Relaxed structures from a DFT study of Cu on Ga's site at the perfect screw dislocation in GaAs (F-43m)

They can include metastable forms and reference structures, such as a clean host or a free molecule. Learned potentials proposed many of the starting structures, and made any amorphous part.

The defect in the dipole's cell (As288CuGa287, charge +2, net moment 0.2 μB), relaxed in r2SCAN:
576
Lattice="21.2493 -19.6576 2.0034 20.655 19.6576 -2.0062 0 0 16.0337" pbc="T T T"
Ga 30.108 10.238 -0.982
As 27.775 9.475 -0.768
Ga 13.834 6.887 -0.67
As 13.84 9.341 -0.74
As 25.466 6.189 -0.568
Ga 16.152 10.177 -0.595
Ga 23.123 10.261 -0.575
As 16.149 12.633 -0.558
Ga 25.429 13.559 -0.603
As 18.509 6.124 -0.503
Ga 20.819 6.965 -0.489
As 20.809 9.421 -0.533
As 23.113 12.719 -0.514
Ga 18.458 13.474 -0.476
Ga 18.537 3.671 -0.353
As 18.434 15.929 -0.326
Ga 20.734 16.783 -0.302
Ga 16.425 0.38 -0.036
Ga 23.251 0.442 -0.036
Ga 40.723 0.402 0.024
As 20.659 19.233 -0.033
Ga 5.788 0.483 0.11
As 25.72 -3.644 0.415
Ga 14.119 -2.953 0.388
As 5.686 2.923 0.387
Ga 35.987 3.615 0.412
Ga 28.058 -2.849 0.531
As 33.668 2.758 0.574
Ga 8.001 3.696 0.625
As 11.85 -3.879 0.695
As 8.007 6.162 0.74
Ga 11.811 -6.295 0.772
As 30.398 -6.945 0.858
Ga 31.296 6.954 0.893
As 10.332 9.399 0.992
As 31.292 9.412 0.97
As 9.459 -6.965 1.113
Ga 10.326 6.937 1.071
Ga 32.699 -6.128 1.21
As 28.951 6.238 1.187
Ga 12.661 10.176 1.214
As 32.663 -3.631 1.318
As 12.723 2.784 1.336
Ga 28.927 3.81 1.302
Ga 26.615 10.283 1.282
As 15.015 6.089 1.378
Ga 24.3 7 1.448
As 17.322 9.378 1.425
As 24.295 9.457 1.413
As 26.614 12.744 1.355
Ga 14.974 13.453 1.429
Ga 7.04 -2.767 1.522
Ga 15.026 3.631 1.528
As 21.989 6.158 1.524
Ga 17.328 6.921 1.478
Ga 19.634 10.216 1.472
As 19.622 12.672 1.522
Ga 21.932 13.514 1.514
As 4.738 -3.638 1.578
Ga 35.008 -2.918 1.584
As 26.648 2.915 1.592
As 10.709 -0.567 1.664
As 19.711 2.852 1.686
Ga 22.012 3.702 1.672
As 21.897 15.968 1.674
As 34.849 -0.476 1.923
Ga 12.942 0.369 1.925
As 17.502 -0.451 2.033
As 24.4 -0.389 2.009
Ga 2.281 0.439 1.999
Ga 19.794 0.404 1.982
Ga 37.189 0.375 2.009
Ga 26.69 0.478 2.024
As 6.957 -0.331 2.093
As 20.006 -16.806 2.291
Ga 22.309 -15.953 2.306
As 22.203 -3.685 2.302
Ga 17.569 -2.904 2.285
As 22.283 -13.498 2.447
As 15.268 -3.749 2.409
Ga 24.508 -2.837 2.355
As 37.159 2.815 2.379
Ga 4.532 3.73 2.408
Ga 17.629 -12.74 2.488
Ga 24.595 -12.663 2.522
As 17.622 -10.281 2.545
Ga 19.935 -9.442 2.498
As 19.924 -6.983 2.451
Ga 15.279 -6.204 2.544
Ga 22.235 -6.143 2.459
As 15.312 -13.579 2.582
As 24.592 -10.204 2.556
As 26.909 -6.907 2.625
Ga 10.609 -2.913 2.615
Ga 26.905 -9.364 2.692
As 29.264 -3.626 2.673
As 9.173 3.013 2.727
Ga 32.461 3.643 2.725
Ga 12.968 -9.475 2.755
As 12.968 -7.025 2.772
Ga 29.238 -6.099 2.81
As 32.486 6.105 2.822
Ga 30.113 10.245 3.029
Ga 9.073 0.608 3.07
As 30.16 2.897 3.143
As 11.52 6.107 3.142
As 33.913 -7.027 3.201
Ga 8.288 -6.099 3.182
Ga 11.52 3.639 3.237
Ga 13.837 6.915 3.339
Ga 27.79 7 3.256
As 13.829 9.377 3.267
As 27.785 9.458 3.252
As 8.311 -3.629 3.358
Ga 31.554 -2.851 3.416
As 25.469 6.19 3.443
Ga 16.147 10.189 3.411
Ga 23.118 10.254 3.434
As 16.14 12.647 3.445
Ga 25.424 13.55 3.399
As 18.501 6.112 3.505
Ga 20.812 6.957 3.519
As 20.805 9.414 3.474
As 23.11 12.71 3.492
Ga 18.451 13.483 3.532
As 36.208 -3.749 3.567
Ga 3.542 -2.833 3.64
As 16.216 2.81 3.59
Ga 25.481 3.738 3.595
Ga 38.511 -2.905 3.691
As 23.181 2.887 3.695
Ga 18.525 3.656 3.656
As 18.423 15.939 3.68
Ga 20.724 16.791 3.709
Cu 29.823 0.752 3.802
As 38.447 -0.453 3.942
As 3.386 -0.394 3.986
As 20.964 -0.422 4.005
As 27.852 -0.395 4.035
Ga 16.261 0.371 3.978
Ga 23.244 0.437 3.979
Ga 40.741 0.402 3.993
As 20.636 19.24 3.986
As 13.934 -0.481 4.075
Ga 5.653 0.44 4.072
Ga 33.837 0.358 4.09
As 23.478 -16.771 4.287
Ga 18.819 -16 4.321
As 18.737 -3.724 4.302
Ga 21.036 -2.873 4.277
Ga 18.761 -6.179 4.449
As 25.666 -3.673 4.421
Ga 14.075 -2.927 4.395
As 5.707 2.907 4.396
Ga 35.975 3.636 4.445
As 18.797 -13.544 4.474
As 25.76 -13.474 4.533
Ga 21.109 -12.702 4.459
As 21.099 -10.245 4.505
Ga 23.413 -9.411 4.545
As 16.453 -7.018 4.533
As 23.398 -6.955 4.489
Ga 27.957 -2.809 4.516
As 31.6 -0.535 4.457
Ga 14.151 -12.756 4.634
Ga 16.459 -9.472 4.566
Ga 25.71 -6.124 4.587
As 33.672 2.784 4.625
Ga 28.073 -12.656 4.707
As 14.148 -10.306 4.709
As 28.074 -10.204 4.717
As 11.741 -3.662 4.68
Ga 7.995 3.832 4.685
Ga 11.757 -6.147 4.773
As 7.985 6.253 4.764
Ga 30.4 -9.429 4.949
As 30.41 -6.975 4.869
Ga 31.282 6.931 4.889
As 10.337 9.407 5.003
As 31.287 9.394 4.975
As 9.449 -6.948 5.129
Ga 10.33 6.95 5.079
Ga 32.761 -6.303 5.207
Ga 28.99 3.651 5.243
As 28.966 6.132 5.209
As 32.807 -3.889 5.293
Ga 12.664 10.173 5.257
Ga 26.604 10.286 5.282
As 12.717 2.733 5.374
As 15.009 6.072 5.381
As 17.319 9.375 5.428
As 24.29 9.452 5.422
As 26.598 12.739 5.363
Ga 7.058 -2.81 5.496
Ga 15.023 3.607 5.543
As 21.985 6.157 5.531
Ga 17.322 6.915 5.485
Ga 24.296 6.995 5.455
Ga 19.633 10.216 5.477
As 19.626 12.675 5.524
Ga 14.98 13.44 5.452
Ga 21.937 13.52 5.519
As 4.744 -3.654 5.578
Ga 35.071 -2.956 5.597
As 26.655 2.904 5.589
Ga 9.038 0.555 5.676
As 19.707 2.851 5.693
Ga 22.008 3.702 5.678
As 21.908 15.977 5.674
As 35.14 -0.507 5.937
Ga 26.652 0.456 5.926
As 17.5 -0.459 5.979
As 6.829 -0.389 6.023
As 24.372 -0.394 6.032
Ga 2.276 0.44 6.042
Ga 19.781 0.402 5.958
Ga 37.378 0.38 6.011
Ga 12.847 0.328 6.14
As 20.002 -16.809 6.291
Ga 22.305 -15.96 6.307
As 22.195 -3.689 6.321
Ga 17.557 -2.909 6.279
As 15.259 -3.759 6.39
Ga 24.496 -2.838 6.368
As 37.192 2.812 6.379
Ga 4.529 3.729 6.389
As 22.284 -13.505 6.453
Ga 17.628 -12.733 6.502
Ga 24.595 -12.666 6.532
Ga 19.933 -9.44 6.51
As 19.921 -6.984 6.466
Ga 15.274 -6.215 6.538
Ga 22.23 -6.145 6.472
As 15.315 -13.567 6.607
As 17.621 -10.277 6.559
As 24.585 -10.212 6.563
As 26.896 -6.939 6.625
As 29.224 -3.677 6.623
Ga 12.959 -9.484 6.729
Ga 26.904 -9.395 6.695
As 12.957 -7.028 6.72
As 9.167 2.868 6.659
Ga 29.217 -6.129 6.805
Ga 10.607 -3.015 6.827
Ga 32.431 3.63 6.755
As 32.459 6.097 6.836
As 31.696 -0.653 6.987
Ga 30.105 10.233 7.031
As 10.693 -0.589 7.087
As 11.505 6.098 7.146
Ga 8.266 -6.108 7.201
Ga 31.573 -3.067 7.202
Ga 11.475 3.636 7.212
Ga 27.777 7.008 7.217
As 27.776 9.458 7.242
As 33.915 -7.035 7.271
As 30.12 2.844 7.277
Ga 13.835 6.883 7.347
As 13.841 9.336 7.276
As 8.269 -3.65 7.398
As 25.467 6.181 7.445
Ga 16.152 10.174 7.421
Ga 23.12 10.263 7.44
Ga 25.427 13.562 7.41
As 18.507 6.124 7.513
Ga 20.817 6.966 7.527
As 20.807 9.422 7.482
As 16.152 12.631 7.457
As 23.111 12.721 7.502
Ga 18.459 13.474 7.54
As 36.221 -3.763 7.605
Ga 3.557 -2.823 7.641
As 16.238 2.817 7.607
Ga 25.489 3.725 7.592
Ga 38.517 -2.91 7.714
As 23.179 2.888 7.7
Ga 18.535 3.671 7.664
As 18.439 15.93 7.69
Ga 20.738 16.784 7.715
Ga 33.829 0.313 7.878
As 38.461 -0.461 8.008
As 3.483 -0.379 7.998
As 20.913 -0.42 8.017
As 27.776 -0.4 7.996
Ga 16.426 0.38 7.981
Ga 23.198 0.44 7.984
Ga 40.738 0.403 8.031
As 20.662 19.235 7.983
As 14.186 -0.503 8.062
Ga 5.787 0.483 8.126
As 23.472 -16.767 8.297
Ga 18.835 -15.987 8.33
As 18.715 -3.72 8.311
Ga 21.015 -2.871 8.285
Ga 29.998 0.54 8.29
As 25.695 -3.662 8.423
Ga 14.119 -2.954 8.405
As 5.685 2.923 8.402
Ga 35.978 3.609 8.436
As 18.809 -13.536 8.481
As 25.762 -13.473 8.544
Ga 21.118 -12.696 8.465
As 21.107 -10.241 8.512
As 16.436 -7.014 8.544
As 23.407 -6.949 8.497
Ga 18.746 -6.178 8.458
Ga 28.009 -2.818 8.513
Ga 14.127 -12.748 8.647
Ga 16.444 -9.473 8.576
Ga 23.419 -9.405 8.553
Ga 25.721 -6.117 8.588
As 33.673 2.73 8.599
Ga 8.001 3.694 8.642
As 14.123 -10.285 8.718
As 28.075 -10.188 8.743
As 11.85 -3.881 8.711
Ga 28.07 -12.636 8.751
Ga 11.809 -6.297 8.788
As 8.007 6.16 8.758
As 30.405 -6.959 8.874
Ga 31.288 6.958 8.899
Ga 30.408 -9.422 8.962
As 10.335 9.393 9.011
As 31.291 9.415 8.987
As 9.457 -6.969 9.128
Ga 10.327 6.934 9.089
Ga 32.722 -6.184 9.232
As 28.943 6.248 9.202
Ga 12.667 10.158 9.239
As 32.719 -3.709 9.325
Ga 28.96 3.824 9.252
Ga 26.612 10.288 9.284
As 12.724 2.784 9.354
As 15.014 6.089 9.397
As 17.321 9.378 9.443
As 24.294 9.458 9.426
As 26.613 12.748 9.365
Ga 7.039 -2.766 9.538
Ga 15.026 3.632 9.545
As 21.988 6.16 9.539
Ga 17.327 6.921 9.495
Ga 24.299 7.002 9.454
Ga 19.633 10.217 9.488
As 19.621 12.674 9.54
Ga 14.982 13.439 9.452
Ga 21.931 13.516 9.531
As 4.736 -3.636 9.593
Ga 35.044 -2.941 9.604
As 26.67 2.906 9.59
As 10.71 -0.567 9.68
As 19.709 2.853 9.705
Ga 22.01 3.704 9.684
As 21.896 15.97 9.694
As 34.939 -0.491 9.915
Ga 12.943 0.369 9.941
Ga 26.622 0.441 9.948
As 24.35 -0.394 10.023
Ga 2.283 0.441 10.015
Ga 19.783 0.406 10.011
Ga 37.251 0.374 10.015
As 17.496 -0.451 10.056
As 6.955 -0.331 10.11
As 20.01 -16.805 10.302
Ga 22.311 -15.95 10.32
As 22.195 -3.69 10.319
Ga 17.566 -2.904 10.306
As 15.266 -3.749 10.428
Ga 24.495 -2.837 10.361
As 37.182 2.816 10.387
Ga 4.533 3.732 10.424
As 22.285 -13.496 10.463
Ga 17.626 -12.743 10.506
Ga 24.596 -12.661 10.539
Ga 19.932 -9.444 10.515
As 19.921 -6.986 10.468
Ga 22.23 -6.145 10.475
As 15.311 -13.584 10.6
As 17.619 -10.283 10.562
As 24.593 -10.202 10.572
As 26.91 -6.907 10.635
Ga 15.277 -6.205 10.561
As 29.267 -3.632 10.647
Ga 10.609 -2.913 10.63
Ga 26.906 -9.363 10.707
As 9.172 3.013 10.744
Ga 32.484 3.651 10.719
Ga 12.965 -9.475 10.771
As 12.967 -7.025 10.789
Ga 29.24 -6.104 10.817
As 32.482 6.113 10.832
Ga 30.036 0.613 10.877
Ga 30.113 10.256 11.04
Ga 9.073 0.608 11.086
As 33.923 -7.05 11.232
Ga 8.288 -6.097 11.195
As 30.135 3.02 11.219
As 11.52 6.106 11.161
Ga 27.772 7.038 11.244
Ga 11.52 3.639 11.255
As 13.83 9.373 11.295
As 27.779 9.485 11.261
As 8.312 -3.627 11.374
Ga 31.577 -2.952 11.364
Ga 13.838 6.912 11.362
Ga 16.149 10.185 11.433
Ga 23.119 10.254 11.448
Ga 25.425 13.551 11.413
As 18.501 6.114 11.522
As 25.467 6.196 11.452
Ga 20.812 6.959 11.534
As 20.805 9.415 11.49
As 16.142 12.643 11.471
As 23.111 12.711 11.508
As 36.223 -3.762 11.593
As 16.216 2.811 11.609
Ga 25.484 3.742 11.567
Ga 18.452 13.481 11.553
Ga 38.523 -2.909 11.713
Ga 3.542 -2.832 11.658
As 23.185 2.893 11.708
Ga 18.525 3.659 11.673
As 18.422 15.938 11.707
Ga 20.723 16.79 11.731
As 27.939 -0.324 11.938
As 38.465 -0.455 11.968
As 3.383 -0.392 12.005
As 20.966 -0.419 12.032
Ga 16.259 0.373 12
Ga 23.242 0.446 12.001
Ga 33.956 0.372 12.039
Ga 40.754 0.403 12.017
As 20.635 19.24 12.014
As 13.934 -0.479 12.094
Ga 5.651 0.441 12.089
As 31.725 -0.58 12.221
As 23.48 -16.769 12.302
Ga 18.835 -15.995 12.336
As 18.741 -3.722 12.322
Ga 21.041 -2.871 12.298
As 25.696 -3.638 12.423
Ga 14.075 -2.925 12.413
As 5.707 2.909 12.413
As 18.805 -13.538 12.489
As 25.761 -13.472 12.55
Ga 21.116 -12.694 12.476
As 21.107 -10.236 12.521
As 23.413 -6.938 12.503
Ga 18.762 -6.178 12.467
Ga 27.995 -2.767 12.482
Ga 36.012 3.644 12.451
Ga 14.152 -12.755 12.647
Ga 16.459 -9.472 12.583
Ga 23.421 -9.398 12.56
As 16.454 -7.016 12.55
Ga 25.728 -6.1 12.595
As 33.709 2.789 12.604
Ga 28.074 -12.654 12.724
As 14.148 -10.304 12.725
As 28.075 -10.202 12.733
As 11.742 -3.658 12.697
Ga 7.994 3.833 12.702
Ga 11.758 -6.143 12.788
As 7.985 6.255 12.781
As 30.41 -6.973 12.882
Ga 31.295 6.959 12.896
Ga 30.401 -9.429 12.964
As 10.335 9.412 13.021
As 31.291 9.415 12.988
As 9.45 -6.94 13.145
Ga 10.33 6.953 13.096
Ga 32.762 -6.309 13.226
Ga 28.926 3.797 13.247
As 28.954 6.232 13.211
As 32.802 -3.89 13.304
Ga 12.66 10.183 13.279
Ga 26.603 10.293 13.3
As 12.717 2.734 13.392
As 15.01 6.071 13.402
As 17.321 9.374 13.448
As 24.291 9.453 13.438
As 26.598 12.744 13.381
Ga 7.059 -2.809 13.512
As 21.986 6.16 13.547
Ga 17.324 6.914 13.504
Ga 24.296 6.996 13.467
Ga 19.635 10.215 13.495
As 19.628 12.674 13.544
Ga 14.974 13.444 13.473
Ga 21.939 13.518 13.537
As 4.744 -3.653 13.594
Ga 35.074 -2.965 13.611
As 26.646 2.943 13.595
Ga 15.023 3.607 13.562
Ga 9.037 0.556 13.692
As 19.711 2.853 13.709
Ga 22.012 3.707 13.69
As 21.91 15.975 13.694
As 35.144 -0.507 13.947
Ga 26.724 0.502 13.892
As 17.505 -0.456 14
As 6.828 -0.388 14.04
As 24.44 -0.38 14.028
Ga 19.788 0.404 13.983
Ga 37.39 0.378 14.035
Ga 2.275 0.439 14.065
Ga 12.844 0.329 14.158
As 20.011 -16.806 14.308
Ga 22.312 -15.957 14.325
As 22.22 -3.675 14.337
Ga 17.562 -2.906 14.298
As 15.263 -3.755 14.407
Ga 24.529 -2.828 14.382
As 37.203 2.814 14.395
Ga 4.529 3.73 14.407
As 22.288 -13.501 14.47
Ga 17.638 -12.727 14.516
Ga 24.598 -12.662 14.548
Ga 19.941 -9.433 14.527
As 19.932 -6.974 14.482
Ga 22.244 -6.134 14.488
As 15.325 -13.559 14.618
As 17.628 -10.27 14.575
As 24.589 -10.206 14.58
As 26.898 -6.929 14.639
Ga 15.278 -6.21 14.555
As 29.211 -3.664 14.622
Ga 12.965 -9.472 14.744
Ga 26.906 -9.388 14.71
As 12.961 -7.019 14.736
As 9.166 2.869 14.675
Ga 32.515 3.664 14.713
Ga 29.219 -6.127 14.816
Ga 10.607 -3.013 14.843
As 31.706 -0.612 14.76
As 32.47 6.122 14.842
As 10.691 -0.588 15.105
Ga 8.267 -6.105 15.218
Ga 31.537 -3.039 15.181
As 30.13 3.049 15.233
Ga 11.474 3.638 15.229
As 11.504 6.1 15.162
As 33.905 -7.019 15.3
Ga 27.771 7.031 15.254
As 8.269 -3.648 15.415
Ga 29.806 0.697 15.419
As 36.204 -3.758 15.632
As 16.24 2.816 15.624
Ga 25.48 3.736 15.613
Ga 38.505 -2.908 15.737
Ga 3.559 -2.825 15.659
As 23.179 2.89 15.716
Ga 33.83 0.369 15.868
As 38.439 -0.461 16.045
As 3.485 -0.381 16.018
As 20.95 -0.414 16.028
As 14.184 -0.502 16.079
As 27.797 -0.397 16.055
As 23.472 -16.767 16.316
Ga 18.845 -15.985 16.347
As 18.727 -3.714 16.325
Ga 21.03 -2.866 16.3
As 18.813 -13.533 16.497
Ga 21.122 -12.692 16.482
As 21.112 -10.236 16.529
As 23.418 -6.939 16.515
Ga 18.755 -6.172 16.474
As 25.763 -13.471 16.561
Ga 16.452 -9.466 16.592
Ga 23.425 -9.398 16.571
As 16.443 -7.007 16.559
Ga 25.734 -6.107 16.609
Ga 14.143 -12.734 16.658
As 14.13 -10.274 16.733
Ga 28.07 -12.632 16.768
As 28.075 -10.182 16.758
Ga 30.406 -9.412 16.978
